Computed values

ZrVGe (I4/mmm), (001) surface, 7.2 Å film by PBEsol+SOC => electronic density of states near the Fermi level (within about 0.2 eV) 0.854 states/eV per atom
tetragonal GdAu2Si2(100) (I4/mmm, no. 139), t_film = 8.5 Å by DFT-r2SCAN => electronic density of states near the Fermi level (within about 0.2 eV) 0.400 states/eV per atom, spin polarization P close to the Fermi level 30.50 %, maximum atom-resolved spin moment 7.266 μ_B
orthorhombic BaIrAs2 (Cmcm, no. 63) by HSEsol => electronic density of states near the Fermi level (within about 0.2 eV) 0.299 states/eV per atom
tetragonal Fe2PtPd(110) (P4/mmm, no. 123), t_film = 3.8 Å by DFT-HSE06 (remark: doubtful: the run may have ended in a false, metastable or unconverged electronic or spin state) => electronic density of states near the Fermi level (within about 0.2 eV) 0.306 states/eV per atom, spin polarization P close to the Fermi level -45.57 %, maximum atom-resolved spin moment 3.609 μ_B
monoclinic NiCo2Se4(001), t_film = 5.3 Å by TM => electronic density of states near the Fermi level (within about 0.2 eV) 0.910 states/eV per atom
monoclinic YNiAu(001) (P21/c, no. 14), t_film = 13.7 Å by DFT-HSE06 => electronic density of states near the Fermi level (within about 0.2 eV) 0.480 states/eV per atom
ScNbCo2 (P4/mmm), (110) surface, 4.3 Å film by DFT (LDA) => electronic density of states near the Fermi level (within about 0.2 eV) 0.839 states/eV per atom, maximum atom-resolved spin moment 0.000 μ_B
monoclinic Zr2VN2(100) (C2/m, no. 12), t_film = 9.0 Å by DFT-PBEsol => electronic density of states near the Fermi level (within about 0.2 eV) 0.691 states/eV per atom, spin polarization P close to the Fermi level 23.44 %
monoclinic TaAu5(110) (C2/m, no. 12), t_film = 5.6 Å by r²SCAN+D3(BJ)-ATM => electronic density of states near the Fermi level (within about 0.2 eV) 0.394 states/eV per atom
rhombohedral Pd2Te3(11-20) (R-3m, no. 166), t_film = 8.1 Å by DFT-r2SCAN => electronic density of states near the Fermi level (within about 0.2 eV) 0.468 states/eV per atom
tetragonal Ti3MoCu2 (P4/mmm, no. 123) by DFT-r2SCAN => electronic density of states near the Fermi level (within about 0.2 eV) 1.149 states/eV per atom
monoclinic Tc2P3(100) (C2/m, no. 12), t_film = 15.3 Å by DFT-PBEsol => electronic density of states near the Fermi level (within about 0.2 eV) 0.400 states/eV per atom
tetragonal W2Mo (I4/mmm, no. 139) by DFT-HSE06 => electronic density of states near the Fermi level (within about 0.2 eV) 0.365 states/eV per atom, mean Fermi speed 8.443 10⁵ m/s
tetragonal W2Al5(100) (P4/mbm, no. 127), t_film = 18.2 Å by optB86b-vdW => electronic density of states near the Fermi level (within about 0.2 eV) 0.493 states/eV per atom
Ti4Fe (I4/m), (100) surface, 3.5 Å film by DFT (LDA) => electronic density of states near the Fermi level (within about 0.2 eV) 1.236 states/eV per atom
NiBiTe (Pmn21), (100) surface, 11.9 Å film by DFT-HSE06 => electronic density of states near the Fermi level (within about 0.2 eV) 0.446 states/eV per atom
hexagonal Ru5Pt (P-6m2, no. 187) by r²SCAN+SOC => electronic density of states near the Fermi level (within about 0.2 eV) 0.886 states/eV per atom
Au2AgZn, slab model of the (110) surface, thickness ≈ 10 Å, In substituted for the outermost Ag by BEEF-vdW (remark: doubtful) => electronic density of states near the Fermi level (within about 0.2 eV) 0.325 states/eV per atom
rhombohedral Zr2C (R-3m, no. 166) by WC => electronic density of states near the Fermi level (within about 0.2 eV) 0.553 states/eV per atom, mean Fermi speed 3.783 10⁵ m/s
CaHgSn (P63mc), (10-10) surface, 12.5 Å film by DFT (LDA) => electronic density of states near the Fermi level (within about 0.2 eV) 0.409 states/eV per atom
orthorhombic perovskite CaCrO3(001), t_film = 7.8 Å by DFT-PBEsol (remark: not the ground state) => electronic density of states near the Fermi level (within about 0.2 eV) 0.577 states/eV per atom, spin polarization P close to the Fermi level 99.95 %, maximum atom-resolved spin moment 1.999 μ_B
rhombohedral VSb3Se8 (R-3m, no. 166), atomically thin sheet, layer count 1 by DFT-r2SCAN => electronic density of states near the Fermi level (within about 0.2 eV) 0.265 states/eV per atom, maximum atom-resolved spin moment 1.810 μ_B
Ta3WRu2, slab model of the (101) surface, ≈9-Å-thick layer, film plane {310} in the underlying cubic frame, outermost Ru exchanged for Pt by N12 => electronic density of states near the Fermi level (within about 0.2 eV) 0.858 states/eV per atom
tetragonal Ir8Rh(100) (I4/mmm, no. 139), t_film = 16.2 Å by MS-B86bl => electronic density of states near the Fermi level (within about 0.2 eV) 1.169 states/eV per atom